α-Al2O3 [R-3c], Mg on Al's site next to N on O's site, charge -1, spin 1/2, about C1 symmetry, nucleus: Al with 1 N at 1.86 Å and 5 O at 1.86 to 2.01 Å, 1.86 Å from the atom with the most spin | r2SCAN on HSE06 geometries (remark: the isotropic part lacks core polarization) | isotropic ²⁷Al hyperfine coupling a -35.1 MHz | axial ²⁷Al hyperfine coupling b (A∥ = a + 2b) 0.44 MHz
aluminum nitride AlN, B(Al)–Ca(Al), charge 0, spin 1/2, about Cs symmetry, nucleus: Al with 4 N at 1.82 to 1.91 Å, 1.91 Å from the atom with the most spin, mean of 2 alike | PBEsol on HSE06 geometries (remark: the isotropic part lacks core polarization) | isotropic ²⁷Al hyperfine coupling a -21.8 MHz | axial ²⁷Al hyperfine coupling b (A∥ = a + 2b) 0.88 MHz